At the LC-ωPBE-D3(BJ)/SMD//B3LYP-D4 level, the cleavage of the Si–Ge bond by HF in water for the SiH$_{2}$(OH)-Ge(SiH$_{3}$)$_{3}$ cluster model of SiGe (associative attack at 1 molar etchant, with 3 more water molecules included explicitly) (remark: this method missed its lab check; the change with temperature is unreliable; ωB97M-V's barriers for Ge and SiGe are far above those from measured etch rates) shows a lg(k/s⁻¹) per bond from Eyring theory at 80 °C and c(etchant) = 1 mol/L of 1.7.

According to LC-ωPBE-D3(BJ)/SMD//B3LYP-D4, the aqueous cleavage of the Si-H bond of Si(SiH3)3-H (a cluster model of silicon) by water (helped by HF) (3 further explicit waters, etchant at 1 mol/L, associative path) (remark: this method missed its lab check; the change with temperature is unreliable) has a lg(k/s⁻¹) per bond from Eyring theory at 80 °C and c(etchant) = 1 mol/L of -9.2.

According to r²SCAN-D4/SMD//B3LYP-D4, the aqueous cleavage of the Sn-N bond of Sn(OH)3-NHSn(OH)3 (a cluster model of the oxidised surface of a nitride of Sn) by HF with H3O⁺ (3 further explicit waters, etchant at 1 mol/L, its parts already together, a path on which the metal first binds the new group) (remark: this method missed its lab check; the change with temperature is unreliable; the metal has fewer neighbors than in many solids, so may react far more easily than its film; the metal may hold too few waters; ωB97M-V's barriers on metals are below measured ones; forms with a further bridge, which can be much lower, were left out) has a log10 of the per-bond transition state theory rate in s⁻¹ at 80 °C with 1 M preformed etchant complex of 0.5.

According to ωB97M-V/C-PCM//B3LYP-D4, the aqueous Ge(GeH$_{3}$)$_{2}$(OH)-H + OH⁻ reaction (Ge–H scission in a cluster model of Ge) (associative attack at 1 molar etchant, with 3 more water molecules included explicitly) (remark: this method missed its lab check; the change with temperature is unreliable; rough, as its top isn't a saddle; ωB97M-V's barriers for Ge and SiGe are far above those from measured etch rates) has a lg(k/s⁻¹) per bond from Eyring theory at 80 °C and c(etchant) = 1 mol/L of -2.6.

At the LC-ωPBE-D3(BJ)/SMD//B3LYP-D4 level, the aqueous cleavage of the Ge-Si bond of GeH-Si at a corner of a ten-atom cage cut from silicon and capped with H, as on a (111) face, with Si elsewhere (a cluster model of SiGe) by F⁻ (3 further explicit waters, etchant at 1 mol/L, direct path with no adduct) (remark: this method missed its lab check; the change with temperature is unreliable; ωB97M-V's barriers for Ge and SiGe are far above those from measured etch rates) shows a lg(k/s⁻¹) per bond from Eyring theory at 80 °C and c(etchant) = 1 mol/L of -16.7.

At the PBE0-D3(BJ)/SMD//B3LYP-D4 level, the Si–O bond-breaking reaction in aqueous OH⁻ etching of strained SiO$_{2}$, modeled at Si(OH)$_{2}$-O in the ring cluster Si(OH)$_{2}$O(SiH$_{2}$O) (associative attack at 1 molar etchant, with 3 more water molecules included explicitly) (remark: this method missed its lab check; the change with temperature is unreliable) shows a lg(k/s⁻¹) per bond from Eyring theory at 80 °C and c(etchant) = 1 mol/L of 6.2.

According to PBE0-D3(BJ)/SMD//B3LYP-D4, the aqueous cleavage of the Si-C bond of SiF3-CH3 (a cluster model of a low-k organosilicate) by OH⁻ (2 further explicit waters, etchant at 1 mol/L, associative path) (remark: this method missed its lab check; the change with temperature is unreliable) has a lg(k/s⁻¹) per bond from Eyring theory at 80 °C and c(etchant) = 1 mol/L of -7.8.

At the ωB97M-V/C-PCM//B3LYP-D4 level, Si–O bond cleavage in Si(OH)$_{3}$-OB(OH)$_{3}$⁻ (borosilicate glass cluster model) by H$_{3}$PO$_{4}$ in aqueous solution (associative attack at 1 molar etchant, with 3 more water molecules included explicitly) (remark: this method missed its lab check; the change with temperature is unreliable) shows a lg(k/s⁻¹) per bond from Eyring theory at 80 °C and c(etchant) = 1 mol/L of 3.2 and a lg(k/s⁻¹) per bond from Eyring theory at 160 °C and c(etchant) = 1 mol/L of 3.7.

At the DLPNO-CCSD(T)/CBS//B3LYP-D4 plus ωB97M-V/SMD solvation level, the reaction in which HO$_{2}$⁻ in water oxidizes the silicon–silicon bond of the Si model cluster SiH$_{2}$(OH)-SiH$_{2}$SiH$_{3}$ (3 additional explicit water molecules, 1 M etchant, stepwise oxidation) (remark: this method missed its lab check; the change with temperature is unreliable) shows a lg(k/s⁻¹) per bond from Eyring theory at 80 °C and c(etchant) = 1 mol/L of 8.3.

According to r²SCAN-D4/SMD//B3LYP-D4, the splitting of the silicon–nitrogen bond of Si(NH$_{2}$)$_{2}$-NH in the Si(NH$_{2}$)$_{2}$NH(SiH$_{2}$NH)$_{2}$ ring, a molecular model of silicon nitride, on reaction with OH⁻ in water (associative attack at 1 molar etchant, with 3 more water molecules included explicitly) (remark: this method missed its lab check; the change with temperature is unreliable; ωB97M-V's Si-N barriers are far below those from measured etch rates) has a lg(k/s⁻¹) per bond from Eyring theory at 80 °C and c(etchant) = 1 mol/L of 2.6.

According to LC-ωPBE-D3(BJ)/SMD//B3LYP-D4, acid hydrolysis of the Si–O bond in the SiO$_{2}$ cluster model Si(OSiH$_{3}$)$_{2}$F-OSiH$_{3}$ by aqueous H$_{3}$O⁺ (associative attack at 1 molar etchant, with 3 more water molecules included explicitly) (remark: this method missed its lab check; the change with temperature is unreliable; probably too high, as the hydronium must stay beside the bond) has a lg(k/s⁻¹) per bond from Eyring theory at 80 °C and c(etchant) = 1 mol/L of -3.9 and a lg(k/s⁻¹) per bond from Eyring theory at 160 °C and c(etchant) = 1 mol/L of -2.6.

At the ωB97M-V/C-PCM//B3LYP-D4 level, the aqueous cleavage of the Si-O bond of SiF2-O in the ring SiF2O(SiH2O)2 (a cluster model of strained SiO2) by H3PO4 (3 further explicit waters, etchant at 1 mol/L, associative path) (remark: this method missed its lab check; the change with temperature is unreliable) shows a lg(k/s⁻¹) per bond from Eyring theory at 80 °C and c(etchant) = 1 mol/L of 3.5 and a lg(k/s⁻¹) per bond from Eyring theory at 160 °C and c(etchant) = 1 mol/L of 3.2.

At the ωB97M-V/C-PCM//B3LYP-D4 level, the aqueous cleavage of the Si-Cl bond of Si(OSiH3)3-Cl (a cluster model of SiO2 with leftover Cl) by HF (extra explicit H2O: 3, etchant: 1 mol/L, pathway: direct, no adduct) (remark: this method missed its lab check; the change with temperature is unreliable) shows a lg(k/s⁻¹) per bond from Eyring theory at 80 °C and c(etchant) = 1 mol/L of 1.9.

According to LC-ωPBE-D3(BJ)/SMD//B3LYP-D4, the aqueous cleavage of the Si-Cl bond of Si(OSiH3)(OH)2-Cl (a cluster model of SiO2 with leftover Cl) by F⁻ (3 further explicit waters, etchant at 1 mol/L, associative path) (remark: this method missed its lab check; the change with temperature is unreliable) has a lg(k/s⁻¹) per bond from Eyring theory at 80 °C and c(etchant) = 1 mol/L of 6.0.

According to LC-ωPBE-D3(BJ)/SMD//B3LYP-D4, the cleavage of the Si–N bond by H$_{3}$PO$_{4}$ in water for the Si(NH$_{2}$)$_{3}$-NHCH$_{3}$ cluster model of SiCN (associative attack at 1 molar etchant, with 3 more water molecules included explicitly) (remark: this method missed its lab check; the change with temperature is unreliable; probably overstates the barrier, as another protonated group would leave first; ωB97M-V's Si-N barriers are far below those from measured etch rates) has a lg(k/s⁻¹) per bond from Eyring theory at 80 °C and c(etchant) = 1 mol/L of 6.0 and a lg(k/s⁻¹) per bond from Eyring theory at 160 °C and c(etchant) = 1 mol/L of 7.4.

At the LC-ωPBE-D3(BJ)/SMD//B3LYP-D4 level, the aqueous oxidation of the Ge-H bond of Ge(GeH3)2(OH)-H (a cluster model of germanium) by H2O2 (3 further explicit waters, etchant at 1 mol/L, one-step oxidation) (remark: this method missed its lab check; the change with temperature is unreliable; B3LYP-D4 and ωB97M-V disagree, so the saddle may be misplaced; ωB97M-V's barriers for Ge and SiGe are far above those from measured etch rates) shows a lg(k/s⁻¹) per bond from Eyring theory at 80 °C and c(etchant) = 1 mol/L of -14.8.

At the LC-ωPBE-D3(BJ)/SMD//B3LYP-D4 level, the aqueous reaction in which water, with the help of ethane-1,2-diamine, splits the Si–C bond of Si(OH)$_{3}$–CH$_{3}$ (a cluster model of a low-dielectric-constant organosilicate) (associative attack at 1 molar etchant, with 3 more water molecules included explicitly) (remark: this method missed its lab check; the change with temperature is unreliable) shows a lg(k/s⁻¹) per bond from Eyring theory at 80 °C and c(etchant) = 1 mol/L of -13.3.

At the ωB97M-V/C-PCM//B3LYP-D4 level, the aqueous cleavage of the Si-O bond of Si(CH3)-O at a corner of the cage Si4O6, whose other corners bear H (a cluster model of a low-k organosilicate) by HF (associative attack at 1 molar etchant, with 3 more water molecules included explicitly) (remark: this method missed its lab check; the change with temperature is unreliable) shows a lg(k/s⁻¹) per bond from Eyring theory at 80 °C and c(etchant) = 1 mol/L of 1.5.

At the ωB97M-V/C-PCM//B3LYP-D4 level, the aqueous Si(OH)$_{3}$-NHBH$_{2}$ + F⁻ reaction (Si–N cleavage, SiBN cluster model) (associative attack at 1 molar etchant, with 3 more water molecules included explicitly) (remark: this method missed its lab check; the change with temperature is unreliable; ωB97M-V's Si-N barriers are far below those from measured etch rates) shows a lg(k/s⁻¹) per bond from Eyring theory at 80 °C and c(etchant) = 1 mol/L of -1.3.

According to r²SCAN-D4/SMD//B3LYP-D4, the aqueous SiHF$_{2}$-GeH$_{3}$ + F⁻ reaction (Si–Ge cleavage, SiGe cluster model) (associative attack at 1 molar etchant, with 3 more water molecules included explicitly) (remark: this method missed its lab check; the change with temperature is unreliable; ωB97M-V's barriers for Ge and SiGe are far above those from measured etch rates) has a lg(k/s⁻¹) per bond from Eyring theory at 80 °C and c(etchant) = 1 mol/L of 5.5.

According to LC-ωPBE-D3(BJ)/SMD//B3LYP-D4, the aqueous cleavage of the Si-N bond of Si(OH)3-NHSiH3 (a cluster model of silicon nitride) by water (helped by acetic acid) (associative attack at 1 molar etchant, with 3 more water molecules included explicitly) (remark: this method missed its lab check; the change with temperature is unreliable; ωB97M-V's Si-N barriers are far below those from measured etch rates) has a lg(k/s⁻¹) per bond from Eyring theory at 80 °C and c(etchant) = 1 mol/L of 4.1.

According to LC-ωPBE-D3(BJ)/SMD//B3LYP-D4, the aqueous cleavage of the Si-H bond of SiH2(SiH3)-H (a cluster model of silicon) by F⁻ (3 further explicit waters, etchant at 1 mol/L, associative path) (remark: this method missed its lab check; the change with temperature is unreliable) has a lg(k/s⁻¹) per bond from Eyring theory at 80 °C and c(etchant) = 1 mol/L of -6.1.

At the DLPNO-CCSD(T)/CBS//B3LYP-D4 plus ωB97M-V/SMD solvation level, neutral aqueous hydrolysis of SiH$_{2}$F–GeH$_{3}$ (a cluster mimicking SiGe) at the Si–Ge bond (associative route in pure H₂O, 3 explicit waters in addition to the reactants) (remark: this method missed its lab check; the change with temperature is unreliable; ωB97M-V's barriers for Ge and SiGe are far above those from measured etch rates) shows a log10 k (Eyring, per bond, k in s⁻¹, 80 °C, pure water) of -1.0 and a log10 k (Eyring, per bond, k in s⁻¹, 160 °C, pure water) of -0.1.

According to PBE0-D3(BJ)/SMD//B3LYP-D4, Si-O scission by H$_{3}$PO$_{4}$ (aqueous, HSQ cluster model SiH(OH)$_{2}$-OSiH$_{3}$) (associative attack at 1 molar etchant, with 3 more water molecules included explicitly) (remark: this method missed its lab check; the change with temperature is unreliable) has a lg(k/s⁻¹) per bond from Eyring theory at 80 °C and c(etchant) = 1 mol/L of 1.3 and a lg(k/s⁻¹) per bond from Eyring theory at 160 °C and c(etchant) = 1 mol/L of 1.7.

At the PBE0-D3(BJ)/SMD//B3LYP-D4 level, OH⁻-induced Si–C bond scission in Si(OSiH$_{3}$)$_{2}$(OH)–CH$_{3}$ (low-k OSG cluster model) in aqueous solution (associative attack at 1 molar etchant, with 3 more water molecules included explicitly) (remark: this method missed its lab check; the change with temperature is unreliable) shows a lg(k/s⁻¹) per bond from Eyring theory at 80 °C and c(etchant) = 1 mol/L of -8.8.

According to PBE0-D3(BJ)/SMD//B3LYP-D4, the aqueous cleavage of the Sn-O bond of Sn(CH3)(OH)2-OSn(OH)2CH3 (a cluster model of a tin-oxo resist) by HF (3 further explicit waters, etchant at 1 mol/L, a path on which the metal first binds the new group) (remark: this method missed its lab check; the change with temperature is unreliable; the metal has fewer neighbors than in many solids, so may react far more easily than its film; the metal may hold too few waters; ωB97M-V's barriers on metals are below measured ones; forms with a further bridge, which can be much lower, were left out) has a lg(k/s⁻¹) per bond from Eyring theory at 80 °C and c(etchant) = 1 mol/L of 6.9.

According to r²SCAN-D4/SMD//B3LYP-D4, the aqueous cleavage of the Hf-N bond of Hf(NH2)3-NHHf(NH2)3 (a cluster model of a nitrogen-rich nitride of Hf) by HF (microsolvated by 3 extra waters, 1 mol/L etchant, metal binds the entering ligand first) (remark: this method missed its lab check; the change with temperature is unreliable; the metal has fewer neighbors than in many solids, so may react far more easily than its film; the metal may hold too few waters; ωB97M-V's barriers on metals are below measured ones; forms with a further bridge, which can be much lower, were left out) has a lg(k/s⁻¹) per bond from Eyring theory at 80 °C and c(etchant) = 1 mol/L of 6.8.

At the PBE0-D3(BJ)/SMD//B3LYP-D4 level, Ge–Si bond cleavage in GeH$_{2}$(SiH$_{3}$)-SiH$_{3}$ (SiGe cluster model) by HO$_{2}$⁻ in aqueous solution with the anion's O–O bond left intact (extra explicit H2O: 3, etchant: 1 mol/L, pathway: direct, no adduct) (remark: this method missed its lab check; the change with temperature is unreliable; rough, as its top isn't a saddle; ωB97M-V's barriers for Ge and SiGe are far above those from measured etch rates) shows a lg(k/s⁻¹) per bond from Eyring theory at 80 °C and c(etchant) = 1 mol/L of -7.0.

At the DLPNO-CCSD(T)/CBS//B3LYP-D4 plus ωB97M-V/SMD solvation level, the aqueous cleavage of the Si-Si bond of SiH(OH)2-SiH3 (a cluster model of silicon) by OH⁻ (3 further explicit waters, etchant at 1 mol/L, associative path) (remark: this method missed its lab check; the change with temperature is unreliable) shows a lg(k/s⁻¹) per bond from Eyring theory at 80 °C and c(etchant) = 1 mol/L of 6.2.

According to ωB97M-V/C-PCM//B3LYP-D4, the NH$_{3}$-aided aqueous reaction of water with the HfO$_{2}$ model cluster Hf(OH)$_{3}$-OHf(OH)$_{3}$ that breaks the Hf–O bond (hydrolysis reaction, 3 additional explicit waters, etchant concentration 1 mol/L) (remark: this method missed its lab check; the change with temperature is unreliable; the metal has fewer neighbors than in many solids, so may react far more easily than its film; the metal may hold too few waters; ωB97M-V's barriers on metals are below measured ones; forms with a further bridge, which can be much lower, were left out) has a lg(k/s⁻¹) per bond from Eyring theory at 80 °C and c(etchant) = 1 mol/L of 2.5.

At the r²SCAN-D4/SMD//B3LYP-D4 level, the cleavage of the Ge–Si bond by HF in water for the GeH(GeH$_{3}$)$_{2}$-SiH$_{3}$ cluster model of SiGe (extra explicit H2O: 3, etchant: 1 mol/L, pathway: direct, no adduct) (remark: this method missed its lab check; the change with temperature is unreliable; ωB97M-V's barriers for Ge and SiGe are far above those from measured etch rates) shows a lg(k/s⁻¹) per bond from Eyring theory at 80 °C and c(etchant) = 1 mol/L of -16.4.

According to LC-ωPBE-D3(BJ)/SMD//B3LYP-D4, the combined attack of HF(aq) and H$_{3}$O⁺(aq) that cleaves the Si–N bond in silicon nitride modeled as the cluster Si(OH)$_{3}$-NH$_{2}$ (associative reaction path, 1 M etchant as a preformed complex, 3 added explicit waters) (remark: this method missed its lab check; the change with temperature is unreliable; ωB97M-V's Si-N barriers are far below those from measured etch rates) has a log10 of the per-bond transition state theory rate in s⁻¹ at 80 °C with 1 M preformed etchant complex of 8.2.